{"compound": "(101̄0) Pd₆Sb₂P surface", "space_group": "P6̄2m, No. 189", "system": "18.0 Å thick film", "method": "PET-MAD-S 1.6 (machine-learned potential)", "surface energy γ [J m-2]": 0.9}
{"compound": "Ca₂Pd₄AgSb₃", "space_group": "P4̄m2, No. 115", "system": "neutral Pd_Sb defect (4-fold site), 30-atom supercell, referenced to the pure elements", "method": "PET-MAD-S 1.6 (machine-learned potential)", "formation energy [eV]": 1.4}
{"compound": "BaNiO₃", "space_group": "P6₃mc, No. 186", "method": "optB88-vdW", "remark": "doubtful: it includes the strain energy of another functional's geometry", "formation enthalpy [eV per atom]": -2.0}
{"compound": "(110) NbAu₂Ag surface", "space_group": "P4/mmm, No. 123", "system": "6.1 Å thick film", "method": "DFT-r2SCAN", "WF [eV]": 4.6}